* clean Cu(110) surface versus an a-SiO2 surface with 4.1 OH groups per nm², initial uptake of tricarbonyl(trimethylenemethane)ruthenium with no inhibitor, gas-phase precursor at a pressure of 10 Pa: transition-state theory on rev-vdW-DF2//r2SCAN+rVV10 (no better than guessing on published processes) (remark: this method missed its lab check on sticking probabilities; first steps on ideal surfaces, not a film's selectivity; one patch of a glass that a learned potential made; the reference surface relaxed to a lower form; the slab has a lower form; this approach missed its lab check on selectivity; uptake on Cu(110) may be too high) log10(R_Cu(110)/R_SiO2) for uptake at 150 °C 8.7